Computed values

Task: estimate the DFT (PBEsol) result for RuNbO4 (Cmmm, #65).
Answer: average DOS within approximately ±0.2 eV of the Fermi level 0.686 states/eV per atom, degree of spin polarisation around E_F -14.52 % and largest on-site spin moment 0.195 μB

Task: estimate the WC result for AgIn2 (P6/mmm, #191) (remark: doubtful).
Answer: average DOS within approximately ±0.2 eV of the Fermi level 0.427 states/eV per atom

Task: estimate the revPBE result for Ca3Y3Sn2 (Pmmm).
Answer: average DOS within approximately ±0.2 eV of the Fermi level 1.001 states/eV per atom

Q: What does revPBE+D3(BJ) give for AuIn (P4/mmm, #123)?
A: The average DOS within approximately ±0.2 eV of the Fermi level is 0.281 states/eV per atom and the avg. Fermi velocity v_F is 12.38 10⁵ m/s.

Task: estimate the WC result for B2 CoGa (Pm-3m, #221).
Answer: average DOS within approximately ±0.2 eV of the Fermi level 0.601 states/eV per atom and avg. Fermi velocity v_F 2.598 10⁵ m/s

Q: What does DFT (PBEsol) give for PbCdS2 (P4/mmm, #123)?
A: The average DOS within approximately ±0.2 eV of the Fermi level is 0.142 states/eV per atom.

Q: What does rSCAN give for TiTaGe2Si2 (C2)?
A: The average DOS within approximately ±0.2 eV of the Fermi level is 0.283 states/eV per atom.

Task: estimate the DFT (PBEsol) result for Fe2Ni2N (P4/mmm, #123) (+2.4% biaxial strain parallel to (001), zero out-of-plane strain).
Answer: average DOS within approximately ±0.2 eV of the Fermi level 0.934 states/eV per atom, degree of spin polarisation around E_F -65.16 % and largest on-site spin moment 3.101 μB

Task: estimate the DFT (PBEsol) result for TaMoSe4 (P-6m2, #187).
Answer: average DOS within approximately ±0.2 eV of the Fermi level 0.436 states/eV per atom

Q: What does DFT (PBE) give for RuGe (P63/mmc) (started as NiAs type)?
A: The average DOS within approximately ±0.2 eV of the Fermi level is 0.579 states/eV per atom.

Task: estimate the DFT (r2SCAN) result for rock-salt InSb ([111] axis strained uniaxially by +1%) (remark: doubtful: the k-mesh, or the interpolation on it, may be too coarse).
Answer: average DOS within approximately ±0.2 eV of the Fermi level 0.606 states/eV per atom and avg. Fermi velocity v_F 9.752 10⁵ m/s

Task: estimate the DFT (PBE) result for HgSbSe2 (P3m1, #156).
Answer: average DOS within approximately ±0.2 eV of the Fermi level 0.631 states/eV per atom and avg. Fermi velocity v_F 2.560 10⁵ m/s

Q: What does DFT (r2SCAN) give for HfNb3N4 (R-3m)?
A: The average DOS within approximately ±0.2 eV of the Fermi level is 0.381 states/eV per atom.

Task: estimate the rev-vdW-DF2 result for a sheet of TaWMoS6.
Answer: average DOS within approximately ±0.2 eV of the Fermi level 0.308 states/eV per atom

Task: estimate the rSCAN result for ZrNi2 (Fd-3m, #227).
Answer: average DOS within approximately ±0.2 eV of the Fermi level 0.938 states/eV per atom

Task: estimate the DFT (PBEsol) result for TiRu2In (P4/mmm, #123).
Answer: average DOS within approximately ±0.2 eV of the Fermi level 0.727 states/eV per atom and avg. Fermi velocity v_F 3.065 10⁵ m/s